DFT results

1. keatite (silicon(IV) oxide): HSE06 hybrid DFT calculated band gap 7.6 eV [experimental value: SiO2 (α-quartz, P3121): band gap = 8.9 eV]
2. PrMg8Zn4 [I4/mmm], (210) surface: r2SCAN meta-GGA surface energy 1.0 J/m2